Simulation summary

Within DFT-HSE06, Cu₃BiTe₄ (copper bismuth telluride) in No. 42 is found to have an average DOS within approximately ±0.4 eV of the Fermi level of 0.349 states/eV per atom. A Co_Ni center in intermetallic ZrNi₂In₅ in No. 12 (1 out of 8) was studied in OFR2, where its average DOS within approximately ±0.4 eV of the Fermi level equals 0.433 states/eV per atom. Within DFT-r2SCAN, an In_Sn center (site 1 of 3) in AuSn₄Sb₃ (gold tin antimonide) in No. 31 (1 out of 16) is found to have an average DOS within approximately ±0.4 eV of the Fermi level of 0.214 states/eV per atom. A neutral Pt vacancy in Ba2PtSi in R3m (28-atom cell) was studied in r2SCAN+SOC, where its average DOS within approximately ±0.4 eV of the Fermi level equals 0.751 states/eV per atom. A Vac_Y⁰ center in intermetallic Y₂IrNi in No. 225 (supercell size: 32 atoms) was studied in mBEEF, where its average DOS within approximately ±0.4 eV of the Fermi level equals 0.516 states/eV per atom. Within DFT (LDA), a Cu_Co center (site 4 of 4) in intermetallic Nb₃MoCo₈ in No. 156 (dopant: Cu, 4.17%) is found to have an average DOS within approximately ±0.4 eV of the Fermi level of 1.635 states/eV per atom, a spin polarization around the Fermi energy of -5.23 %, a total magnetization of the cell of 8.403 Bohr magnetons and a largest local magnetic moment (spin contribution) of 0.738 Bohr magnetons. Within OFR2, Mg2AuZn3 in R-3m is found to have an average DOS within approximately ±0.4 eV of the Fermi level of 0.252 states/eV per atom. A neutral Sn-on-Cu antisite (site 2 of 6) in NiCu11Sn4 in Pmm2 (32-atom cell) was studied in DFT-PBEsol, where its average DOS within approximately ±0.4 eV of the Fermi level equals 0.270 states/eV per atom. Within DFT-r2SCAN, a neutral H interstitial in U2SbN2 in I4/mmm (25-atom cell) is found to have an average DOS within approximately ±0.4 eV of the Fermi level of 0.732 states/eV per atom, a spin polarization around the Fermi energy of 92.25 %, a total magnetization of the cell of 14 Bohr magnetons and a largest local magnetic moment (spin contribution) of 1.612 Bohr magnetons. A Nb_V center (site 2 of 2) in ordered VW₀.₅Mo₀.₅Si₄ in No. 10 (1 out of 4) was studied in HSE12s+SOC, where its average DOS within approximately ±0.4 eV of the Fermi level equals 0.257 states/eV per atom. Within WC, a Ca_Li center in LiRuO₃ (lithium ruthenium oxide) in No. 167 (1 out of 8) (remark: doubtful: a missing or small moment may come from starting with too little spin, or none) is found to have an average DOS within approximately ±0.4 eV of the Fermi level of 0.627 states/eV per atom. intermetallic CaPd₂Ga₃ in No. 191 was studied in rev-vdW-DF2, where its average DOS within approximately ±0.4 eV of the Fermi level equals 0.432 states/eV per atom.